DFT results

When Zr_V in hexagonal V₂CrB₆ (space group P6/mmm) (1/12 substitution) is calculated with SevenNet-l3i5 (machine-learned potential), the energy of substitution is 0.1 eV.

We ran PBEsol on Zr_Ta in orthorhombic ordered Ta₀.₅Nb₀.₅W₀.₅Mo₀.₅ (space group Cmm2) (1/9 substitution) and found that its energy of substitution is 0.7 eV.

When Al_Co in orthorhombic CoNiSi₄ (space group Pmmn) (1/4 substitution) is calculated with PBEsol, the energy of substitution is 4.0 eV.

We ran r2SCAN+D3(BJ)-ATM on Ta_Te in a sheet of TeSe₂ (1/16 substitution) (remark: doubtful) and found that its energy of substitution is -2.6 eV.

When Hf_Zr in cubic LiZrPdAl (space group F4̄3m) (1/8 substitution) is calculated with r2SCAN+SOC, the energy of substitution is 0.2 eV.

We ran PBEsol on Sb_Al (site 1 of 2) in D022 niobium trialuminide (space group I4/mmm) (1/27 substitution) and found that its energy of substitution is 1.9 eV.

When Zr_V in cubic hafnium pyrovanadate (space group Pa3̄) (1/8 substitution) is calculated with PBEsol, the energy of substitution is 0.9 eV.

We ran MACE-MPA-0 (machine-learned potential) on Pt_Al in MoSi2-type Au₂Al (space group I4/mmm) (1/9 substitution) and found that its energy of substitution is 0.8 eV.

We ran PBEsol on Re_Pd (site 2 of 2) in TiAl3-type Pd₃In (space group I4/mmm) (1/24 substitution) and found that its energy of substitution is 2.5 eV.

When Mn_Ti in trigonal TiIrSi (space group P31m) (1/9 substitution) is calculated with r2SCAN+rVV10, the energy of substitution is 1.3 eV.

We ran r²SCAN on Sn_Ga (next to 2 Al and 3 Ga) in tetragonal LaGa₆Al (space group P4/mmm) (1/24 substitution) and found that its energy of substitution is 0.6 eV.

We ran PET-OMat-S+D3(BJ) (machine-learned potential) on S_Se (site 1 of 7) in monoclinic Cd₅Zn₂Se₇ (space group Cm) (1/21 substitution) and found that its energy of substitution is -0.3 eV.

When Pb_Al (site 1 of 2) in rhombohedral InAl₂P₃ (space group R3) (1/16 substitution) is calculated with MS-B86bl (remark: doubtful: it includes the strain energy of another functional's geometry), the energy of substitution is 2.9 eV.

We ran PBEsol on a substitutional vanadium impurity at the Hf site in tetragonal hafnia (1/16 substitution) (remark: doubtful: two programs disagree under PBEsol) and found that its energy of substitution is 4.0 eV.

When As substituting for Te in KTlTe2 (space group I4/mcm) (1 in 16) is calculated with PET-OMat-S (machine-learned potential), the energy of substitution is 1.5 eV.

We ran PET-OMat-S (machine-learned potential) on As_Se in tetragonal Ag₂ZnGeSe₄ (space group I4̄) (1/16 substitution) and found that its energy of substitution is 1.1 eV.

We ran MACE-MPA-0 (machine-learned potential) on Pb_Sn in tetragonal La₉AlSn₂ (space group P4/mmm) (1/4 substitution) and found that its energy of substitution is 0.4 eV.

We ran HSE06 on Au_Pt (site 1 of 3) in tetragonal La₂Pt₄Al₃Si (space group P4̄m2) (1/16 substitution) (remark: doubtful) and found that its energy of substitution is 1.2 eV.

When Co substituting for Ir in Ti4MnIr (space group P4/mmm) (1 in 4) is calculated with r²SCAN, the energy of substitution is 1.4 eV.

We ran r²SCAN on Au_Rh in orthorhombic WMoIrRh (space group Pmmm) (1/8 substitution) and found that its energy of substitution is 1.3 eV.

When Ag_Ca in cubic RbCaH₃ (rubidium calcium hydride) (space group Pm3̄m) (1/8 substitution) is calculated with PBEsol, the energy of substitution is 3.5 eV.

When Sn_Ge (site 2 of 3) in trigonal Ge₃Zr₂TiO₉ (space group P3) (1/9 substitution) is calculated with PET-OMat-S (machine-learned potential), the energy of substitution is -0.4 eV.

We ran MS0 on P_Se in monoclinic Ta₃ReS₆Se₂ (space group Cm) (1/4 substitution) (remark: doubtful: it includes the strain energy of another functional's geometry) and found that its energy of substitution is 1.6 eV.

We ran PBEsol on Si_Pd in L12 TiPd₃ (1/24 substitution) and found that its energy of substitution is 1.4 eV.